{"formula": "monoclinic hafnium dioxide", "case": "N interstitial adjacent to a Ta substitutional on Hf, charge -3, spin 1/2, about C1 symmetry, nucleus: Ta with 6 O at 1.98 to 2.33 Å and 1 N at 2.10 Å, part of the defect and with the most spin", "xc": "DD-PBE0 on HSE06 geometries", "N↑ − N↓ in the atom's Voronoi cell [electrons]": 0.651}
{"formula": "m-zirconium oxide", "case": "Nb substitutional on Zr adjacent to a Ge substitutional on Zr, charge -2, spin 1/2, about C1 symmetry, nucleus: Zr with 7 O at 2.05 to 2.28 Å, 3.42 Å from the atom with the most spin", "xc": "r2SCAN on HSE06 geometries", "N↑ − N↓ in the atom's Voronoi cell [electrons]": 0.011}
{"formula": "beta-silicon nitride", "sg": "P6_3/m, #176", "case": "Ag substitutional on Si, charge 0, spin 3/2, about Cs symmetry, nucleus: Ag with 4 N at 1.97 to 2.05 Å, part of the defect, 1.97 Å from the atom with the most spin", "xc": "PBEsol on HSE06 geometries", "N↑ − N↓ in the atom's Voronoi cell [electrons]": 0.676}
{"formula": "zinc blende Si0.5Ge0.5", "sg": "F-43m, #216", "case": "vanadium interstitial, an ordered alloy, charge +2, spin 3/2, about Td symmetry, nucleus: Si with 4 Ge at 2.39 to 2.40 Å, 4.62 Å from the atom with the most spin, mean of 12 alike", "xc": "DFT-HSE06", "N↑ − N↓ in the atom's Voronoi cell [electrons]": -0.003, "PAW-sphere p spin population of the atom [electrons]": -0.003}
{"formula": "carbon", "sg": "Fd-3m, #227", "case": "Si-vacancy complex, charge 0, spin 1, about D3d symmetry, nucleus: Si with 6 C at 1.98 to 1.99 Å, part of the defect, 1.98 Å from the atom with the most spin", "xc": "r2SCAN on HSE06 geometries", "N↑ − N↓ in the atom's Voronoi cell [electrons]": 0.022}
{"formula": "germanium-I", "case": "vanadium on a lattice site, at the measured lattice, charge -1, spin 1, about Td symmetry, nucleus: Ge with 4 Ge at 2.44 to 2.45 Å, 4.02 Å from the atom with the most spin, mean of 12 alike", "xc": "PBEsol on HSE06 geometries", "N↑ − N↓ in the atom's Voronoi cell [electrons]": 0.003}
{"formula": "HfZrO4", "sg": "Pc", "case": "Al on Zr's site next to Ta on Hf's site, polar orthorhombic phase, Hf and Zr in alternate (001) planes, charge +1, spin 1/2, about C1 symmetry, nucleus: Ta with 7 O at 1.93 to 2.22 Å, part of the defect, 3.25 Å from the atom with the most spin", "xc": "DD-PBE0 on HSE06 geometries", "remark": "a lower, rearranged state exists", "N↑ − N↓ in the atom's Voronoi cell [electrons]": -0.003}
{"formula": "4H-silicon carbide", "case": "Ag substitutional on Si, 4H polytype, charge -2, spin 1/2, on the hexagonal site of Si, about C1 symmetry, nucleus: Ag with 4 C at 2.14 to 2.16 Å, part of the defect, 2.15 Å from the atom with the most spin", "xc": "DD-PBE0 on HSE06 geometries", "N↑ − N↓ in the atom's Voronoi cell [electrons]": 0.196}
{"formula": "α-aluminium oxide", "sg": "R-3c, #167", "case": "Au substitutional on Al, charge +1, spin 1/2, about C1 symmetry, nucleus: Au with 6 O at 1.97 to 2.16 Å, part of the defect and with the most spin", "xc": "DD-PBE0 on HSE06 geometries", "N↑ − N↓ in the atom's Voronoi cell [electrons]": 0.416}
{"formula": "rutile stannic oxide", "case": "Zn substitutional on Sn adjacent to a N substitutional on O, charge 0, spin 1/2, about C1 symmetry, nucleus: Sn with 6 O at 2.02 to 2.27 Å, 3.12 Å from the atom with the most spin", "xc": "PBEsol on HSE06 geometries", "N↑ − N↓ in the atom's Voronoi cell [electrons]": 0.014}
{"formula": "zinc blende gallium(III) phosphide", "sg": "F-43m, #216", "case": "H interstitial adjacent to a Si substitutional on Ga, charge +1, spin 1/2, about C3v symmetry, nucleus: Ga with 4 P at 2.34 to 2.35 Å, 2.34 Å from the atom with the most spin, mean of 3 alike", "xc": "DD-PBE0 on HSE06 geometries", "remark": "this charge is never the stable one", "N↑ − N↓ in the atom's Voronoi cell [electrons]": 0.004}
{"formula": "silicon-I", "case": "Co interstitial adjacent to Zn on a lattice site, charge 0, spin 1/2, about Cs symmetry, nucleus: Si with 3 Si at 2.33 to 2.37 Å, 1 Zn at 2.44 Å and 1 Co at 2.64 Å, 2.64 Å from the atom with the most spin, mean of 2 alike", "xc": "r2SCAN on HSE06 geometries", "remark": "the ground state is unsure; may be spin-contaminated", "N↑ − N↓ in the atom's Voronoi cell [electrons]": -0.006}
{"formula": "wurtzite AlN", "sg": "P63mc", "case": "Zr on Al's site next to interstitial N, charge +1, spin 1/2, about C1 symmetry, nucleus: N with 1 N at 1.34 Å, 2 Al at 1.87 to 1.91 Å and 1 Zr at 2.16 Å, part of the defect, 1.34 Å from the atom with the most spin", "xc": "r2SCAN on HSE06 geometries", "N↑ − N↓ in the atom's Voronoi cell [electrons]": 0.253}
{"formula": "cubic yttrium(III) oxide", "case": "Ti substitutional on Y, charge +2, spin 1/2, on the Y site with 6 O at a mean 2.28 Å, about C1 symmetry, nucleus: Y with 6 O at 2.21 to 2.40 Å, 2.25 Å from the atom with the most spin", "xc": "DD-PBE0 on HSE06 geometries", "N↑ − N↓ in the atom's Voronoi cell [electrons]": -0.012}
{"formula": "rock salt magnesia", "case": "Ti substitutional on Mg adjacent to a F substitutional on O, charge 0, spin 3/2, about Cs symmetry, nucleus: F with 3 Mg at 2.00 to 2.04 Å and 1 Ti at 2.28 Å, part of the defect, 2.28 Å from the atom with the most spin", "xc": "DFT-HSE06", "N↑ − N↓ in the atom's Voronoi cell [electrons]": 0.117, "s-orbital spin population in the atom's PAW sphere [electrons]": 0.006, "PAW-sphere p spin population of the atom [electrons]": 0.025}
{"formula": "wurtzite GaN", "sg": "P63mc", "case": "Be on Ga's site next to Ca on Ga's site, charge -1, spin 1/2, about C1 symmetry, nucleus: Ga with 4 N at 1.94 to 1.96 Å, 4.46 Å from the atom with the most spin", "xc": "DD-PBE0 on HSE06 geometries", "N↑ − N↓ in the atom's Voronoi cell [electrons]": 0.011}
{"formula": "hafnium orthosilicate", "sg": "I4_1/amd, #141", "case": "H interstitial adjacent to a P substitutional on Si, charge -1, spin 1/2, about C1 symmetry, nucleus: Hf with 8 O at 2.09 to 2.33 Å, 3.76 Å from the atom with the most spin", "xc": "PBEsol on HSE06 geometries", "remark": "this charge is never the stable one", "N↑ − N↓ in the atom's Voronoi cell [electrons]": 0.042}
{"formula": "zirconium orthosilicate", "sg": "I4_1/amd, #141", "case": "vacant O site adjacent to a La substitutional on Zr, charge +2, spin 1/2, about C1 symmetry, nucleus: La with 7 O at 2.28 to 2.44 Å, part of the defect, 4.85 Å from the atom with the most spin", "xc": "PBEsol on HSE06 geometries", "remark": "the defect's images may have set the spin's place", "N↑ − N↓ in the atom's Voronoi cell [electrons]": 0.007}
{"formula": "rutile (titania)", "case": "Os substitutional on Ti, charge -1, spin 1/2, about C2h symmetry, nucleus: Ti with 6 O at 1.93 to 2.03 Å, 3.58 Å from the atom with the most spin, mean of 4 alike", "xc": "DD-PBE0 on HSE06 geometries", "N↑ − N↓ in the atom's Voronoi cell [electrons]": 0.013}
{"formula": "hexagonal La2O3", "sg": "P-3m1", "case": "N on O's site next to N on O's site, charge -1, spin 1/2, on the O site with 6 La at a mean 2.73 Å and the O site with 4 La at a mean 2.39 Å, about Cs symmetry, nucleus: La with 2 N at 2.34 to 2.78 Å and 5 O at 2.37 to 2.83 Å, 2.78 Å from the atom with the most spin, mean of 2 alike", "xc": "r2SCAN on HSE06 geometries", "remark": "this charge is never the stable one", "N↑ − N↓ in the atom's Voronoi cell [electrons]": 0.007}
{"formula": "zinc-blende GaAs", "sg": "F-43m", "case": "Au on Ga's site, charge 0, spin 1, about C3v symmetry, nucleus: Ga with 4 As at 2.43 to 2.45 Å, 4.12 Å from the atom with the most spin, mean of 3 alike", "xc": "PBEsol on HSE06 geometries", "remark": "the ground state is unsure; sensitive to the k-mesh", "N↑ − N↓ in the atom's Voronoi cell [electrons]": 0.004}